DFT results

Formula  Space group  Functional  Result
Ru3Zn  Pmma  LDA  bulk modulus B_0 285 GPa
ZnSnP2  Cm  r2SCAN  cell volume per atom 22.6 Å^3/atom